First-principles data

[DFT-r2SCAN] Ti10CdIn (space group #12): shortest distance from Cd to its first shell of neighbours = 2.941 Å, longest distance from Cd to its first shell of neighbours = 2.965 Å
[DFT-r2SCAN] Pt6CdAg3 (space group #6): shortest distance from Cd to its first shell of neighbours = 2.795 Å, longest distance from Cd to its first shell of neighbours = 2.878 Å
[r²SCAN+rVV10] Cd2MnI5Cl (space group #8): shortest distance from Cd to its first shell of neighbours = 2.759 Å, longest distance from Cd to its first shell of neighbours = 3.023 Å